Simulation summary

compound, symmetry, system, method, result
cerium iron germanide CeFeGe3, I4mm, uniaxial strain ∥ [001]: -2%, PBEsol, "energy relative to the unstrained cell 3.096 meV/atom; uniaxial stress, positive in tension -2.650 GPa"
Pt3SeS5, R3, -, MS2, calculated smallest direct gap 1.018 eV
SrPtCuZn intermetallic, R3m, -, r2SCAN, density of states within about 0.2 eV of the Fermi level 0.355 states/eV per atom; mean Fermi velocity 6.601 10⁵ m/s
K5H3F2, C2/m, -, PBEsol, mean electron effective mass 0.98 electron masses